Relaxed structures from a DFT study of Ti on Si's site at the threading edge (a-type) dislocation in SiC (P63mc)

They can include metastable forms and reference structures, such as a clean host or a free molecule. Learned potentials proposed many of the starting structures, and made any amorphous part.

The defect in the dipole's cell (C240Si239Ti, charge +2), relaxed in r2SCAN:
480
Lattice="13.9724 -16.1839 0.0157 16.7774 16.1839 -0.0009 0 0 10.0766" pbc="T T T"
Si 16.601 -11.305 0.013
Si 18.23 -8.579 0.013
Si 21.332 -8.555 0.015
Si 13.54 -5.885 0.009
Si 16.632 -5.838 0.011
Si 19.76 -5.76 0.016
Si 3.016 -3.262 0.007
Si 8.916 -3.337 0.01
Si 11.868 -3.204 0.012
Si 14.917 -3.147 0.013
Si 18.064 -3.058 0.01
Si 9.962 -0.531 0.012
Si 12.974 -0.451 0.012
Si 16.021 -0.395 0.022
Si 23.316 -0.331 0.013
Si 4.038 2.111 0.011
Si 7.644 2.091 0.027
Si 10.843 2.237 0.009
Si 13.919 2.319 0.007
Si 16.9 2.432 0.011
Si 9.003 4.906 0.006
Si 12.12 4.998 0.004
Si 15.167 5.071 0.004
Si 10.476 7.68 0
Si 16.815 13.05 0
Si 4.82 -0.766 0.076
Si 7.131 -0.807 0.114
Si 19.195 -0.294 0.112
C 22.573 2.475 1.836
C 19.685 2.619 1.819
C 14.826 -13.965 1.901
C 10.412 -11.259 1.887
C 13.484 -11.277 1.899
C 16.617 -11.31 1.91
C 8.994 -8.601 1.881
C 12.036 -8.609 1.893
C 15.117 -8.586 1.904
C 18.234 -8.567 1.911
C 21.333 -8.548 1.913
C 7.488 -6.012 1.876
C 10.513 -5.971 1.888
C 13.542 -5.903 1.9
C 16.631 -5.84 1.906
C 22.905 -5.774 1.906
C 19.769 -5.735 1.917
C 5.97 -3.466 1.851
C 8.927 -3.379 1.884
C 3.031 -3.255 1.888
C 11.873 -3.23 1.9
C 14.911 -3.16 1.905
C 18.048 -3.05 1.908
C 24.615 -3.088 1.903
C 21.396 -2.964 1.896
C 7.334 -0.776 1.932
C 4.694 -0.669 1.929
C 10.059 -0.555 1.891
C 1.836 -0.489 1.876
C 12.996 -0.458 1.898
C 16.007 -0.377 1.903
C 26.504 -0.419 1.898
C 29.577 -0.444 1.898
C 23.378 -0.329 1.902
C 4.086 2.107 1.899
C 7.489 2.051 1.907
C 10.769 2.205 1.899
C 28.491 2.246 1.891
C 13.873 2.302 1.888
C 25.459 2.291 1.879
C 16.828 2.422 1.869
C 5.811 4.813 1.898
C 8.972 4.879 1.905
C 12.096 4.972 1.895
C 24.182 5.021 1.87
C 15.145 5.051 1.885
C 18.132 5.137 1.87
C 21.169 5.14 1.873
C 22.721 7.649 1.875
C 10.469 7.665 1.895
C 13.558 7.704 1.889
C 16.603 7.736 1.881
C 19.648 7.703 1.877
C 21.205 10.222 1.874
C 18.18 10.341 1.882
C 12.057 10.385 1.889
C 15.137 10.386 1.885
C 16.819 13.038 1.886
C 13.762 13.064 1.886
C 19.006 -0.126 1.962
Si 13.195 -14.859 2.527
Si 11.909 -12.164 2.524
Si 15.007 -12.183 2.526
Si 10.496 -9.494 2.524
Si 13.564 -9.495 2.528
Si 16.667 -9.493 2.53
Si 19.786 -9.516 2.531
Si 9.005 -6.862 2.523
Si 5.951 -6.814 2.521
Si 12.038 -6.84 2.527
Si 15.103 -6.783 2.531
Si 18.218 -6.72 2.534
Si 21.33 -6.696 2.536
Si 7.465 -4.295 2.515
Si 4.459 -4.24 2.515
Si 10.439 -4.221 2.524
Si 13.431 -4.118 2.531
Si 16.53 -4.031 2.537
Si 22.992 -3.97 2.542
Si 26.148 -4.014 2.533
Si 19.728 -3.873 2.547
Si 5.999 -1.761 2.512
Si 8.754 -1.639 2.522
Si 3.201 -1.492 2.535
Si 11.594 -1.445 2.526
Si 14.584 -1.375 2.533
Si 17.671 -1.266 2.545
Si 24.899 -1.32 2.535
Si 27.993 -1.349 2.53
Si 5.674 1.004 2.479
Si 9.272 1.156 2.509
Si 2.356 1.261 2.508
Si 12.433 1.315 2.519
Si 15.457 1.398 2.52
Si 23.906 1.434 2.527
Si 26.906 1.353 2.524
Si 18.362 1.576 2.502
Si 4.197 3.919 2.506
Si 7.411 3.889 2.505
Si 10.585 4.01 2.515
Si 13.671 4.095 2.518
Si 25.637 4.067 2.518
Si 16.679 4.189 2.519
Si 22.647 4.239 2.517
Si 19.648 4.333 2.518
Si 8.927 6.713 2.521
Si 12.033 6.774 2.52
Si 15.094 6.826 2.519
Si 24.228 6.765 2.518
Si 18.118 6.872 2.518
Si 21.178 6.861 2.52
Si 19.669 9.43 2.52
Si 10.489 9.479 2.52
Si 13.59 9.488 2.518
Si 16.64 9.489 2.519
Si 18.275 12.092 2.521
Si 15.262 12.155 2.519
Si 17.061 14.811 2.516
Si 21.879 -1.299 2.64
Si 21.078 1.883 2.619
C 5.973 -1.852 4.328
C 13.238 -14.865 4.426
C 11.927 -12.173 4.42
C 15.025 -12.186 4.426
C 10.503 -9.507 4.415
C 13.574 -9.5 4.424
C 16.675 -9.494 4.432
C 19.791 -9.527 4.439
C 9.007 -6.878 4.407
C 12.041 -6.85 4.419
C 5.948 -6.829 4.401
C 15.107 -6.784 4.431
C 18.226 -6.72 4.44
C 21.336 -6.7 4.442
C 4.453 -4.27 4.387
C 7.467 -4.327 4.392
C 10.439 -4.245 4.408
C 13.422 -4.125 4.427
C 16.533 -4.022 4.442
C 22.992 -3.971 4.448
C 26.163 -4.017 4.433
C 8.781 -1.712 4.403
C 3.243 -1.515 4.41
C 11.562 -1.469 4.42
C 14.569 -1.379 4.428
C 28.036 -1.357 4.424
C 24.923 -1.316 4.421
C 17.682 -1.243 4.426
C 21.775 -1.226 4.422
C 5.635 1.07 4.42
C 9.258 1.164 4.426
C 2.393 1.265 4.418
C 12.39 1.305 4.423
C 26.943 1.34 4.417
C 15.415 1.379 4.415
C 23.932 1.406 4.405
C 18.31 1.582 4.376
C 21.054 1.644 4.358
C 4.203 3.927 4.415
C 7.405 3.862 4.419
C 10.576 4 4.419
C 25.643 4.049 4.412
C 13.659 4.077 4.417
C 16.667 4.172 4.411
C 22.642 4.188 4.396
C 19.643 4.308 4.396
C 8.924 6.7 4.423
C 24.227 6.746 4.404
C 12.033 6.762 4.419
C 15.093 6.814 4.411
C 21.175 6.843 4.397
C 18.115 6.86 4.4
C 19.667 9.415 4.397
C 10.494 9.469 4.422
C 13.598 9.481 4.415
C 16.647 9.481 4.406
C 15.284 12.147 4.41
C 18.292 12.08 4.401
C 17.109 14.796 4.412
C 19.754 -3.844 4.451
Ti 19.514 -0.196 4.536
Si 14.862 -13.969 5.048
Si 10.43 -11.265 5.042
Si 13.503 -11.282 5.045
Si 16.627 -11.315 5.044
Si 8.997 -8.609 5.041
Si 12.043 -8.616 5.045
Si 15.122 -8.591 5.047
Si 7.486 -6.029 5.042
Si 10.508 -5.986 5.045
Si 13.535 -5.911 5.048
Si 5.966 -3.513 5.045
Si 3.057 -3.269 5.035
Si 11.846 -3.245 5.046
Si 14.889 -3.162 5.049
Si 4.805 -0.689 5.004
Si 12.941 -0.471 5.043
Si 16.012 -0.383 5.016
Si 23.435 -0.351 5.005
Si 26.571 -0.428 5.039
Si 7.484 2.009 5.043
Si 4.093 2.118 5.027
Si 10.744 2.2 5.041
Si 28.532 2.239 5.045
Si 13.837 2.287 5.041
Si 25.493 2.281 5.038
Si 16.803 2.401 5.02
Si 22.549 2.433 5.004
Si 19.66 2.576 5.009
Si 5.812 4.798 5.035
Si 8.962 4.854 5.032
Si 12.084 4.959 5.037
Si 15.13 5.045 5.036
Si 24.182 5.01 5.033
Si 18.127 5.134 5.033
Si 21.163 5.125 5.026
Si 10.471 7.646 5.037
Si 22.718 7.641 5.038
Si 13.559 7.697 5.037
Si 16.605 7.733 5.036
Si 19.647 7.699 5.035
Si 21.204 10.211 5.039
Si 18.191 10.337 5.035
Si 12.072 10.374 5.037
Si 15.153 10.381 5.037
Si 16.855 13.03 5.036
Si 13.8 13.057 5.035
Si 18.236 -8.581 5.05
Si 21.333 -8.567 5.053
Si 16.63 -5.842 5.052
Si 19.771 -5.757 5.053
Si 22.92 -5.798 5.056
Si 8.916 -3.431 5.051
Si 24.648 -3.099 5.051
Si 18.043 -3.021 5.059
Si 21.437 -2.995 5.064
Si 7.298 -1.037 5.102
Si 9.985 -0.571 5.065
Si 1.914 -0.497 5.057
Si 29.645 -0.45 5.052
C 19.718 -0.525 6.626
C 14.847 -13.967 6.942
C 10.419 -11.255 6.928
C 13.491 -11.272 6.935
C 16.617 -11.309 6.939
C 8.995 -8.591 6.922
C 12.038 -8.598 6.932
C 15.118 -8.582 6.94
C 18.234 -8.582 6.949
C 7.489 -6.002 6.916
C 10.503 -5.952 6.927
C 13.538 -5.89 6.938
C 16.637 -5.833 6.948
C 5.964 -3.495 6.906
C 8.888 -3.355 6.916
C 3.049 -3.27 6.905
C 11.843 -3.219 6.931
C 14.913 -3.144 6.943
C 24.609 -3.081 6.948
C 5.143 -0.779 6.877
C 6.787 -0.808 6.888
C 9.83 -0.556 6.942
C 2.031 -0.504 6.94
C 12.909 -0.47 6.931
C 29.661 -0.451 6.94
C 16.017 -0.404 6.911
C 23.463 -0.376 6.894
C 26.563 -0.432 6.93
C 4.095 2.116 6.93
C 7.581 2.085 6.941
C 10.791 2.224 6.938
C 28.513 2.242 6.934
C 13.864 2.308 6.936
C 25.475 2.289 6.925
C 16.808 2.453 6.925
C 22.544 2.496 6.879
C 19.678 2.586 6.888
C 5.823 4.79 6.936
C 8.99 4.892 6.928
C 12.103 4.985 6.93
C 24.171 5.03 6.913
C 15.143 5.07 6.924
C 18.141 5.157 6.91
C 21.157 5.161 6.897
C 10.474 7.667 6.932
C 13.562 7.716 6.927
C 16.608 7.748 6.918
C 19.646 7.724 6.91
C 22.716 7.665 6.913
C 21.202 10.231 6.911
C 12.06 10.393 6.93
C 15.147 10.395 6.923
C 18.186 10.35 6.915
C 16.849 13.04 6.919
C 13.779 13.067 6.924
C 21.335 -8.563 6.951
C 19.77 -5.759 6.953
C 22.905 -5.781 6.955
C 18.083 -3.03 6.959
C 21.397 -2.997 6.971
Si 4.591 -2.486 7.547
Si 19.711 -2.164 7.547
Si 16.509 -13.111 7.572
Si 13.341 -13.049 7.568
Si 11.98 -10.37 7.565
Si 15.075 -10.388 7.568
Si 18.221 -10.438 7.571
Si 8.946 -10.324 7.561
Si 7.485 -7.714 7.562
Si 10.519 -7.709 7.565
Si 13.57 -7.687 7.567
Si 16.668 -7.668 7.57
Si 19.778 -7.629 7.572
Si 5.964 -5.177 7.564
Si 8.971 -5.1 7.569
Si 11.98 -5.007 7.566
Si 15.045 -4.955 7.568
Si 18.165 -4.881 7.572
Si 24.499 -4.889 7.57
Si 21.352 -4.847 7.576
Si 7.357 -2.548 7.57
Si 10.266 -2.336 7.567
Si 13.289 -2.259 7.567
Si 16.401 -2.188 7.574
Si 26.255 -2.208 7.567
Si 23.081 -2.15 7.571
Si 3.758 0.343 7.568
Si 8.1 0.335 7.59
Si 0.553 0.447 7.561
Si 11.245 0.452 7.574
Si 14.288 0.544 7.573
Si 25.143 0.534 7.567
Si 28.193 0.477 7.569
Si 22.38 0.849 7.588
Si 19.766 0.924 7.617
Si 5.83 2.922 7.573
Si 9.116 3.086 7.563
Si 12.259 3.198 7.565
Si 27.051 3.17 7.564
Si 15.263 3.321 7.569
Si 24.094 3.308 7.555
Si 18.203 3.454 7.56
Si 21.144 3.476 7.553
Si 7.382 5.761 7.558
Si 10.513 5.852 7.558
Si 13.593 5.938 7.56
Si 16.62 6.009 7.559
Si 19.647 6.018 7.556
Si 22.695 5.956 7.558
Si 21.188 8.523 7.558
Si 8.912 8.565 7.558
Si 12.017 8.595 7.557
Si 15.091 8.629 7.557
Si 18.14 8.612 7.556
Si 19.734 11.171 7.556
Si 13.636 11.288 7.555
Si 16.707 11.274 7.555
Si 18.429 13.908 7.556
Si 15.381 13.961 7.554
Si 17.115 0.793 7.654
C 8.935 -10.317 9.442
C 7.488 -7.699 9.441
C 5.967 -5.148 9.435
C 8.987 -5.083 9.449
C 4.532 -2.472 9.43
C 7.414 -2.507 9.434
C 3.567 0.369 9.437
C 8.303 0.374 9.444
C 21.987 0.833 9.392
C 20.356 0.903 9.404
C 15.341 3.299 9.448
C 24.065 3.313 9.422
C 18.266 3.424 9.42
C 21.175 3.532 9.408
C 16.638 6.001 9.442
C 19.652 6.025 9.434
C 22.705 5.974 9.433
C 21.193 8.531 9.439
C 15.088 8.632 9.449
C 18.135 8.614 9.443
C 19.718 11.175 9.445
C 16.687 11.281 9.449
C 18.376 13.918 9.447
C 15.33 13.969 9.449
C 14.424 -15.727 9.461
C 16.477 -13.102 9.475
C 13.299 -13.042 9.463
C 11.962 -10.365 9.457
C 15.061 -10.382 9.469
C 18.22 -10.436 9.478
C 10.519 -7.7 9.452
C 13.567 -7.679 9.464
C 16.667 -7.662 9.472
C 19.777 -7.611 9.479
C 11.993 -4.99 9.461
C 15.056 -4.946 9.468
C 18.165 -4.874 9.474
C 24.477 -4.869 9.47
C 21.326 -4.802 9.481
C 10.315 -2.311 9.456
C 13.331 -2.239 9.464
C 16.417 -2.173 9.475
C 26.203 -2.192 9.466
C 19.624 -2.07 9.491
C 23.026 -2.108 9.473
C 11.362 0.472 9.454
C 14.408 0.537 9.459
C 24.99 0.534 9.461
C 28.102 0.482 9.461
C 17.448 0.649 9.477
C 5.835 2.882 9.47
C 9.154 3.104 9.47
C 12.312 3.21 9.46
C 27.007 3.175 9.45
C 7.384 5.768 9.465
C 10.526 5.867 9.462
C 13.614 5.939 9.453
C 8.906 8.586 9.462
C 12.014 8.605 9.455
C 13.614 11.297 9.451
Si 22.537 2.537 10.047
Si 14.801 -13.962 10.087
Si 13.472 -11.266 10.085
Si 10.405 -11.242 10.08
Si 8.992 -8.574 10.079
Si 12.032 -8.591 10.083
Si 15.11 -8.579 10.087
Si 7.489 -5.975 10.081
Si 10.509 -5.943 10.083
Si 22.892 -5.762 10.086
Si 5.964 -3.43 10.066
Si 24.586 -3.072 10.083
Si 21.342 -2.949 10.078
Si 1.904 -0.494 10.069
Si 26.486 -0.417 10.085
Si 29.587 -0.442 10.087
Si 25.441 2.307 10.077
Si 28.473 2.252 10.083
Si 19.777 2.607 10.053
Si 5.822 4.789 10.075
Si 24.172 5.054 10.07
Si 18.163 5.157 10.074
Si 21.171 5.207 10.078
Si 13.565 7.722 10.077
Si 19.648 7.742 10.078
Si 22.724 7.688 10.076
Si 16.611 7.752 10.076
Si 21.205 10.254 10.078
Si 12.051 10.4 10.073
Si 15.136 10.401 10.075
Si 18.175 10.356 10.077
Si 13.75 13.076 10.073

The defect in the dipole's cell (C240Si239Ti, charge +1, net moment 1 μB), relaxed in r2SCAN:
480
Lattice="13.9724 -16.1839 0.0157 16.7774 16.1839 -0.0009 0 0 10.0766" pbc="T T T"
Si 18.23 -8.569 0.016
Si 21.329 -8.553 0.017
Si 13.55 -5.881 0.014
Si 16.647 -5.817 0.017
Si 19.768 -5.747 0.018
Si 11.885 -3.207 0.019
Si 14.941 -3.133 0.028
Si 18.091 -3.02 0.016
Si 7.132 -0.839 0.004
Si 9.976 -0.538 0.018
Si 12.986 -0.449 0.031
Si 7.63 2.063 0.023
Si 10.845 2.234 0.019
Si 13.918 2.319 0.027
Si 16.879 2.428 0.041
Si 5.813 4.791 0
Si 8.993 4.897 0.012
Si 12.114 4.997 0.014
Si 15.158 5.073 0.015
Si 10.47 7.675 0.003
Si 13.56 7.723 0.004
Si 4.829 -0.752 0.059
Si 16.01 -0.37 0.089
Si 19.137 -0.231 0.101
C 5.983 -3.461 1.843
C 7.406 -1.01 1.793
C 22.521 2.426 1.803
C 19.655 2.639 1.818
C 14.799 -13.956 1.896
C 10.396 -11.265 1.877
C 13.471 -11.272 1.894
C 16.599 -11.294 1.91
C 8.984 -8.614 1.873
C 12.032 -8.614 1.89
C 15.114 -8.575 1.906
C 18.234 -8.567 1.915
C 21.331 -8.556 1.916
C 7.49 -6.018 1.869
C 10.52 -5.989 1.885
C 13.548 -5.899 1.906
C 16.645 -5.826 1.914
C 22.909 -5.779 1.904
C 19.778 -5.736 1.92
C 8.954 -3.422 1.874
C 3.049 -3.231 1.885
C 11.886 -3.231 1.909
C 14.93 -3.153 1.923
C 24.622 -3.096 1.891
C 18.08 -3.026 1.924
C 21.407 -2.97 1.887
C 4.737 -0.617 1.93
C 1.85 -0.478 1.871
C 10.075 -0.548 1.909
C 13.012 -0.457 1.919
C 26.503 -0.423 1.882
C 29.581 -0.441 1.891
C 23.376 -0.343 1.867
C 19.025 -0.078 1.95
C 7.458 1.948 1.912
C 4.019 2.146 1.893
C 10.772 2.207 1.91
C 28.472 2.245 1.881
C 13.869 2.308 1.91
C 25.434 2.281 1.86
C 16.813 2.449 1.898
C 5.802 4.795 1.902
C 8.953 4.848 1.912
C 12.088 4.972 1.907
C 24.157 4.996 1.853
C 15.135 5.064 1.898
C 21.159 5.138 1.857
C 18.12 5.152 1.869
C 22.717 7.644 1.865
C 10.463 7.653 1.899
C 13.554 7.708 1.893
C 16.6 7.748 1.881
C 19.649 7.709 1.871
C 21.213 10.229 1.867
C 12.058 10.38 1.886
C 15.14 10.392 1.883
C 18.188 10.354 1.879
C 16.828 13.045 1.881
C 13.767 13.064 1.879
C 16.024 -0.372 1.967
Si 13.17 -14.856 2.521
Si 11.891 -12.166 2.516
Si 14.988 -12.173 2.524
Si 10.488 -9.504 2.516
Si 13.56 -9.491 2.526
Si 16.66 -9.478 2.532
Si 19.786 -9.514 2.535
Si 9.006 -6.878 2.517
Si 5.952 -6.825 2.514
Si 12.05 -6.848 2.528
Si 15.115 -6.769 2.536
Si 18.228 -6.709 2.539
Si 21.334 -6.694 2.538
Si 7.477 -4.308 2.513
Si 4.463 -4.239 2.51
Si 10.472 -4.248 2.526
Si 13.457 -4.111 2.543
Si 22.997 -3.968 2.532
Si 26.15 -4.016 2.526
Si 5.992 -1.762 2.519
Si 8.843 -1.707 2.529
Si 3.22 -1.467 2.536
Si 11.628 -1.445 2.547
Si 24.892 -1.322 2.512
Si 27.988 -1.347 2.521
Si 5.503 1.102 2.512
Si 9.322 1.158 2.535
Si 2.311 1.279 2.51
Si 12.451 1.315 2.543
Si 26.88 1.348 2.51
Si 23.872 1.418 2.502
Si 18.344 1.595 2.544
Si 4.166 3.949 2.511
Si 7.394 3.855 2.519
Si 10.586 4.009 2.527
Si 13.672 4.098 2.535
Si 25.613 4.051 2.503
Si 16.673 4.198 2.537
Si 22.614 4.194 2.492
Si 19.636 4.336 2.508
Si 8.919 6.703 2.526
Si 24.214 6.739 2.506
Si 12.033 6.773 2.527
Si 15.093 6.831 2.525
Si 21.174 6.85 2.511
Si 18.115 6.877 2.516
Si 19.672 9.431 2.515
Si 10.49 9.474 2.519
Si 13.592 9.489 2.518
Si 16.643 9.496 2.518
Si 18.283 12.102 2.518
Si 15.264 12.158 2.514
Si 17.062 14.815 2.511
Si 16.562 -4.004 2.552
Si 19.743 -3.863 2.551
Si 14.619 -1.368 2.577
Si 21.871 -1.286 2.607
Si 17.748 -1.228 2.616
Si 15.469 1.409 2.56
Si 21.012 1.795 2.579
C 5.995 -1.825 4.327
C 13.224 -14.862 4.419
C 11.917 -12.174 4.412
C 15.013 -12.18 4.424
C 10.5 -9.512 4.408
C 13.574 -9.495 4.422
C 16.672 -9.485 4.434
C 19.789 -9.529 4.443
C 9.01 -6.886 4.403
C 12.052 -6.852 4.42
C 5.952 -6.83 4.394
C 15.12 -6.771 4.438
C 18.236 -6.715 4.445
C 21.343 -6.706 4.444
C 4.463 -4.259 4.38
C 7.478 -4.326 4.388
C 10.461 -4.256 4.409
C 13.443 -4.118 4.44
C 23.014 -3.984 4.437
C 26.179 -4.025 4.424
C 8.811 -1.725 4.401
C 3.261 -1.497 4.409
C 11.588 -1.471 4.437
C 28.044 -1.356 4.415
C 24.944 -1.33 4.398
C 21.814 -1.247 4.393
C 5.575 1.097 4.43
C 9.26 1.156 4.442
C 2.372 1.276 4.417
C 12.388 1.305 4.445
C 26.93 1.336 4.403
C 15.409 1.393 4.449
C 23.912 1.389 4.382
C 18.296 1.589 4.397
C 21.016 1.628 4.352
C 7.395 3.848 4.426
C 4.184 3.939 4.419
C 10.572 3.995 4.431
C 25.631 4.038 4.397
C 13.654 4.081 4.433
C 16.659 4.189 4.426
C 22.622 4.161 4.376
C 19.635 4.33 4.379
C 8.922 6.69 4.428
C 24.219 6.73 4.395
C 12.033 6.761 4.425
C 15.092 6.824 4.417
C 21.175 6.843 4.388
C 18.113 6.875 4.396
C 19.674 9.423 4.392
C 10.502 9.46 4.421
C 13.605 9.482 4.414
C 16.653 9.491 4.403
C 18.304 12.091 4.397
C 15.294 12.151 4.405
C 17.117 14.803 4.407
C 16.561 -4 4.46
C 19.779 -3.851 4.455
C 14.605 -1.368 4.468
C 17.785 -1.208 4.484
Ti 19.82 -0.171 4.792
Si 14.837 -13.962 5.046
Si 10.412 -11.275 5.032
Si 13.488 -11.278 5.041
Si 16.61 -11.3 5.046
Si 8.987 -8.625 5.034
Si 12.04 -8.62 5.043
Si 15.121 -8.578 5.049
Si 7.49 -6.038 5.036
Si 10.518 -6 5.045
Si 5.976 -3.512 5.036
Si 8.941 -3.452 5.048
Si 3.064 -3.26 5.031
Si 24.666 -3.106 5.04
Si 4.817 -0.664 5.01
Si 23.464 -0.374 5.005
Si 26.571 -0.432 5.033
Si 29.642 -0.449 5.046
Si 4.054 2.139 5.041
Si 28.51 2.237 5.037
Si 25.466 2.266 5.024
Si 22.518 2.402 5.008
Si 19.625 2.602 5.008
Si 5.801 4.802 5.04
Si 8.963 4.85 5.04
Si 12.088 4.959 5.05
Si 24.158 4.983 5.021
Si 18.122 5.145 5.035
Si 21.156 5.116 5.018
Si 10.475 7.642 5.041
Si 22.714 7.631 5.03
Si 13.562 7.699 5.042
Si 16.606 7.74 5.037
Si 19.65 7.698 5.029
Si 21.21 10.211 5.033
Si 18.197 10.341 5.031
Si 12.081 10.371 5.035
Si 15.158 10.384 5.035
Si 16.86 13.034 5.032
Si 13.807 13.057 5.029
Si 18.236 -8.57 5.054
Si 21.335 -8.566 5.057
Si 13.548 -5.904 5.054
Si 16.648 -5.818 5.061
Si 22.931 -5.803 5.055
Si 19.784 -5.746 5.056
Si 11.87 -3.249 5.057
Si 14.919 -3.147 5.072
Si 18.082 -2.976 5.079
Si 21.468 -3.014 5.059
Si 7.338 -1.079 5.132
Si 10.016 -0.574 5.074
Si 1.914 -0.49 5.054
Si 12.974 -0.469 5.072
Si 16.075 -0.361 5.067
Si 7.478 2.01 5.057
Si 10.755 2.201 5.064
Si 13.845 2.29 5.071
Si 16.807 2.411 5.063
Si 15.13 5.052 5.052
C 20.446 -0.337 6.771
C 14.832 -13.963 6.939
C 10.404 -11.265 6.918
C 13.481 -11.269 6.931
C 16.606 -11.301 6.94
C 8.985 -8.61 6.915
C 12.036 -8.602 6.929
C 15.121 -8.568 6.943
C 7.493 -6.007 6.91
C 10.511 -5.963 6.926
C 13.551 -5.883 6.945
C 5.968 -3.497 6.894
C 8.907 -3.366 6.909
C 3.058 -3.263 6.902
C 11.859 -3.222 6.941
C 24.643 -3.103 6.936
C 5.154 -0.774 6.877
C 6.8 -0.812 6.892
C 9.839 -0.561 6.945
C 2.034 -0.499 6.937
C 23.507 -0.398 6.884
C 26.566 -0.432 6.924
C 29.663 -0.448 6.935
C 4.076 2.124 6.937
C 7.573 2.079 6.948
C 28.496 2.24 6.925
C 25.45 2.268 6.906
C 22.476 2.384 6.867
C 19.638 2.635 6.865
C 5.814 4.789 6.941
C 8.981 4.886 6.936
C 12.094 4.983 6.942
C 24.143 4.986 6.901
C 15.124 5.087 6.937
C 21.154 5.149 6.886
C 18.124 5.189 6.909
C 10.474 7.658 6.936
C 13.558 7.72 6.931
C 19.648 7.727 6.904
C 22.715 7.657 6.905
C 16.604 7.763 6.918
C 21.206 10.232 6.905
C 12.07 10.385 6.927
C 15.152 10.401 6.921
C 18.192 10.356 6.911
C 16.858 13.045 6.915
C 13.792 13.067 6.917
C 18.234 -8.575 6.952
C 21.333 -8.566 6.955
C 16.663 -5.798 6.958
C 19.784 -5.753 6.955
C 22.92 -5.797 6.954
C 14.942 -3.129 6.964
C 21.455 -3.034 6.963
C 18.164 -2.933 6.973
C 12.913 -0.462 6.955
C 16 -0.359 6.962
C 10.783 2.222 6.958
C 13.848 2.31 6.962
C 16.761 2.493 6.956
Si 22.088 0.604 7.424
Si 7.372 -2.574 7.549
Si 4.598 -2.483 7.542
Si 23.123 -2.162 7.546
Si 25.094 0.504 7.541
Si 24.015 3.229 7.525
Si 27.014 3.154 7.55
Si 21.115 3.433 7.522
Si 18.174 3.478 7.55
Si 25.693 5.827 7.547
Si 22.681 5.934 7.543
Si 19.644 6.01 7.548
Si 21.188 8.516 7.55
Si 15.384 13.963 7.547
Si 16.486 -13.101 7.572
Si 13.317 -13.048 7.562
Si 11.962 -10.376 7.559
Si 15.064 -10.376 7.567
Si 18.212 -10.429 7.573
Si 7.48 -7.728 7.553
Si 10.512 -7.725 7.56
Si 13.569 -7.681 7.568
Si 16.677 -7.642 7.575
Si 19.779 -7.618 7.575
Si 5.968 -5.184 7.554
Si 8.98 -5.117 7.563
Si 11.99 -5.011 7.571
Si 15.064 -4.934 7.58
Si 21.374 -4.852 7.573
Si 24.511 -4.897 7.565
Si 18.206 -4.819 7.581
Si 10.284 -2.342 7.569
Si 13.311 -2.25 7.581
Si 26.265 -2.207 7.556
Si 16.429 -2.127 7.597
Si 19.879 -2.046 7.551
Si 3.752 0.348 7.564
Si 8.124 0.334 7.575
Si 0.544 0.449 7.555
Si 11.265 0.449 7.585
Si 14.33 0.533 7.592
Si 28.178 0.471 7.558
Si 19.462 0.948 7.583
Si 5.818 2.924 7.576
Si 9.115 3.082 7.573
Si 12.263 3.194 7.581
Si 15.255 3.331 7.587
Si 7.377 5.763 7.562
Si 10.512 5.847 7.566
Si 13.588 5.943 7.568
Si 16.609 6.02 7.562
Si 8.917 8.561 7.56
Si 12.018 8.593 7.559
Si 15.088 8.634 7.558
Si 18.141 8.611 7.552
Si 19.738 11.172 7.551
Si 13.64 11.289 7.551
Si 16.71 11.275 7.551
Si 18.431 13.911 7.551
Si 17.21 0.816 7.696
C 21.888 0.788 9.309
C 7.483 -7.706 9.432
C 10.511 -7.713 9.447
C 5.969 -5.152 9.427
C 8.993 -5.097 9.443
C 4.54 -2.465 9.432
C 7.425 -2.544 9.402
C 3.568 0.375 9.436
C 8.313 0.364 9.429
C 24.968 0.522 9.44
C 20.27 0.936 9.366
C 26.982 3.166 9.437
C 24.024 3.283 9.4
C 18.231 3.435 9.419
C 21.147 3.526 9.385
C 25.69 5.85 9.43
C 16.624 6.012 9.445
C 19.642 6.027 9.428
C 22.692 5.968 9.419
C 21.19 8.531 9.432
C 15.083 8.638 9.45
C 18.134 8.62 9.441
C 19.723 11.182 9.442
C 13.615 11.298 9.447
C 16.69 11.285 9.445
C 18.381 13.924 9.443
C 15.334 13.971 9.442
C 14.421 -15.723 9.456
C 16.457 -13.094 9.473
C 13.281 -13.041 9.456
C 11.947 -10.369 9.451
C 15.05 -10.374 9.468
C 18.213 -10.435 9.481
C 13.563 -7.676 9.466
C 16.669 -7.651 9.477
C 19.776 -7.609 9.482
C 11.995 -4.995 9.466
C 15.063 -4.94 9.479
C 18.179 -4.853 9.483
C 24.481 -4.875 9.465
C 21.333 -4.804 9.478
C 10.321 -2.316 9.462
C 13.339 -2.238 9.479
C 16.428 -2.155 9.502
C 26.207 -2.197 9.455
C 23.035 -2.123 9.452
C 19.652 -2.035 9.493
C 11.359 0.469 9.469
C 14.393 0.544 9.487
C 28.095 0.48 9.451
C 5.82 2.874 9.475
C 9.137 3.089 9.485
C 12.299 3.212 9.477
C 15.319 3.311 9.469
C 7.375 5.762 9.47
C 10.512 5.858 9.471
C 13.601 5.944 9.463
C 8.903 8.58 9.463
C 12.008 8.602 9.457
C 17.366 0.666 9.58
Si 23.257 -0.324 10.04
Si 22.481 2.475 9.987
Si 19.741 2.61 10.042
Si 24.143 5.02 10.049
Si 14.778 -13.958 10.082
Si 10.383 -11.254 10.068
Si 13.456 -11.264 10.08
Si 16.586 -11.293 10.088
Si 8.98 -8.594 10.07
Si 12.026 -8.597 10.08
Si 15.108 -8.568 10.088
Si 7.49 -5.988 10.073
Si 10.516 -5.958 10.08
Si 22.893 -5.761 10.083
Si 5.966 -3.44 10.054
Si 8.933 -3.358 10.073
Si 3.019 -3.258 10.078
Si 24.583 -3.072 10.071
Si 21.346 -2.936 10.068
Si 1.898 -0.489 10.063
Si 26.462 -0.417 10.068
Si 29.575 -0.44 10.08
Si 4.014 2.125 10.074
Si 28.447 2.248 10.071
Si 25.403 2.289 10.053
Si 18.148 5.156 10.072
Si 21.157 5.189 10.061
Si 19.644 7.735 10.071
Si 22.716 7.674 10.066
Si 16.606 7.755 10.077
Si 21.205 10.248 10.07
Si 12.049 10.398 10.071
Si 15.134 10.404 10.073
Si 18.176 10.358 10.073
Si 13.747 13.077 10.066
Si 16.815 13.053 10.072
